Rb3Mn2Br2Cl5 (I4/mmm, tetragonal); HSE; computed smallest direct gap: 5.41 eV
La2O2ICl (P4mm, tetragonal); HSE; computed smallest direct gap: 4.86 eV; computed band gap in the presence of spin-orbit coupling: 4.53 eV; computed smallest same-k valence-to-conduction gap with SOC: 4.53 eV
YTeO4F (C2/m, monoclinic); HSE; computed smallest direct gap: 4.83 eV; computed band gap in the presence of spin-orbit coupling: 4.83 eV; computed smallest same-k valence-to-conduction gap with SOC: 4.83 eV
NaPbScF6 (P-31c, trigonal); r²SCAN; computed smallest direct gap: 5.71 eV; computed band gap in the presence of spin-orbit coupling: 5.14 eV
C8H18ClLiN2O4 (Fdd2, orthorhombic); HSE; computed smallest direct gap: 6.18 eV; computed band gap in the presence of spin-orbit coupling: 6.15 eV
Sb2TeSe2 (R-3m); GW (G0W0 from r2SCAN); computed smallest direct gap: 0.70 eV; Z factor at the valence band edge: 0.75; quasi-particle pole strength at the conduction band bottom: 0.77; computed band gap in the presence of spin-orbit coupling: 0.45 eV; computed smallest same-k valence-to-conduction gap with SOC: 0.45 eV
CaB4S7 (Pmn21, orthorhombic); HSE; computed smallest direct gap: 3.82 eV; computed band gap in the presence of spin-orbit coupling: 3.76 eV
RbAgTe (P63/mmc, hexagonal); HSE; computed smallest direct gap: 1.39 eV; computed band gap in the presence of spin-orbit coupling: 1.19 eV; computed smallest same-k valence-to-conduction gap with SOC: 1.19 eV
TiV3Sb2(PO4)6 (P1, triclinic); HSE; computed smallest direct gap: 1.73 eV; computed band gap in the presence of spin-orbit coupling: 1.69 eV
BaH(OH) (P4/nmm, tetragonal); HSE; computed smallest direct gap: 3.94 eV; computed band gap in the presence of spin-orbit coupling: 3.94 eV
hexagonal diamond silicon (P63/mmc, hexagonal); GW (G0W0 from r2SCAN); computed smallest direct gap: 1.87 eV; Z factor at the valence band edge: 0.77; quasi-particle pole strength at the conduction band bottom: 0.79; vs observed: Si (phase not stated): smallest direct gap = 3.4 eV (4.2 K, at Γ point)
potassium oxopentachloromolybdate(V) (Pnma, orthorhombic); HSE; computed smallest direct gap: 3.08 eV
ScAuGe (F-43m); HSE; computed smallest direct gap: 1.26 eV; computed band gap in the presence of spin-orbit coupling: 0.34 eV; computed smallest same-k valence-to-conduction gap with SOC: 1.06 eV
C7H7NO (P21/c, monoclinic); r2SCAN+rVV10; computed smallest direct gap: 3.04 eV
La7PdCl12 (P-1); HSE; computed smallest direct gap: 0.58 eV
SrZnZr2N4 (Cmcm, orthorhombic); r²SCAN; computed smallest direct gap: 0.98 eV
Cs2LiIrH6 (P-3m1, trigonal); HSE; computed smallest direct gap: 4.49 eV; computed band gap in the presence of spin-orbit coupling: 4.12 eV; computed smallest same-k valence-to-conduction gap with SOC: 4.19 eV
Mg5I2O12 (P1, triclinic); HSE; computed smallest direct gap: 4.49 eV; computed band gap in the presence of spin-orbit coupling: 4.49 eV; computed smallest same-k valence-to-conduction gap with SOC: 4.49 eV
La3MoO7 (Cmcm, orthorhombic); HSE; computed smallest direct gap: 1.45 eV
Er2YbS4 (Pnma, orthorhombic); HSE (remark: 4f levels left out); computed smallest direct gap: 0.92 eV
RbTbZnTe3 (Cmcm, orthorhombic); HSE (remark: 4f levels left out); computed smallest direct gap: 2.08 eV; computed band gap in the presence of spin-orbit coupling: 1.81 eV; computed smallest same-k valence-to-conduction gap with SOC: 1.85 eV
ordered CaSe0.75S0.25 (P2/c, monoclinic); HSE; computed smallest direct gap: 3.02 eV; computed band gap in the presence of spin-orbit coupling: 2.90 eV; computed smallest same-k valence-to-conduction gap with SOC: 2.90 eV
Ca4SbNSe (Cmcm, orthorhombic); HSE; computed smallest direct gap: 1.90 eV; computed band gap in the presence of spin-orbit coupling: 1.44 eV; computed smallest same-k valence-to-conduction gap with SOC: 1.85 eV
BaAg2SiSeS3 (Cm, monoclinic); HSE; computed smallest direct gap: 2.43 eV; computed band gap in the presence of spin-orbit coupling: 1.81 eV